Calculated properties

[DFT-HSE06] Hg3ZnS4 (P-43m), (110) surface, HgZnS2 termination above S, from the bulk band edges: valence band maximum below the vacuum level = 6.2 eV
[DFT-HSE06] BiIn3S6 (P21/m), (10-1) surface, ending in S over S and In, from the bulk band edges: valence band maximum below the vacuum level = 7.1 eV
[DFT-HSE06] MnIn2SnO6 (R3), (11-20) surface, O termination above O, O and MnIn2Sn, from the bulk band edges: valence band maximum below the vacuum level = 6.8 eV
[r²SCAN+rVV10] Pb7SnTe8 (Fm-3m), (311) surface, half a layer of Pb termination above half a layer of Te, PbSn (out of Pb3Sn) and 4 Te, from the bulk band edges: valence band maximum below the vacuum level = 4.1 eV
[DFT-HSE06] Ba4SrSn5O15 (P4/mmm), (102) surface, SnO2 termination above BaO, SnO2, BaO, SnO2, BaO, SnO2 and BaO, from the bulk band edges: valence band maximum below the vacuum level = 6.1 eV
[DFT-r2SCAN] BaCaCoN2 (C2/m), (100) surface, N termination above Ba, from the bulk band edges (remark: The ionisation energy lies outside the usual range, so it may be wrong): valence band maximum below the vacuum level = 1.6 eV
[DFT-HSE06] InAlS3 (Cmc21), (010) surface, ending in S over S and Al, from the bulk band edges: valence band maximum below the vacuum level = 7.5 eV
[DFT-HSE06] Ga4GeSb2Te (I-42m), (001) surface, half a layer of Sb termination above 2 Ga, from the bulk band edges: valence band maximum below the vacuum level = 5.0 eV
[DFT-HSE06] GdTa3O9 (P2_1/m), (001) surface, 2 O termination above Gd, from the bulk band edges: valence band maximum below the vacuum level = 7.8 eV
[DFT-HSE06] FeIn(BO3)2 (R-3), (01-12) surface, half a layer of O termination above half a layer of B2O2, half a layer of O and FeIn, from the bulk band edges: valence band maximum below the vacuum level = 8.7 eV
[DFT-r2SCAN] Tb(HCO2)3 (R3m), (11-20) surface, O termination above H, C and O, from the bulk band edges (remark: 4f levels left out): valence band maximum below the vacuum level = 6.7 eV
[r²SCAN+U] LuWO4 (P2/c), (010) surface, 2 O termination above Lu, from the bulk band edges: valence band maximum below the vacuum level = 5.7 eV